First-principles data

compound & symmetry & case & method & remark & A$_{iso}$(¹⁷⁵Lu) [MHz] & anisotropic ¹⁷⁵Lu hyperfine constant b (A∥ = a + 2b) [MHz] \\
\hline
monoclinic HfO$_{2}$ & P2$_{1}$/c & La$_{\mathrm{Hf}}$–Lu$_{\mathrm{Hf}}$ complex, charge -1, spin 1/2, about C1 symmetry, nucleus: Lu with 7 O at 2.13 to 2.47 Å, part of the defect, 2.14 Å from the atom with the most spin & PBEsol on HSE06 geometries & this charge is never the stable one; the isotropic part lacks core polarization & -31.0 & 5.39 \\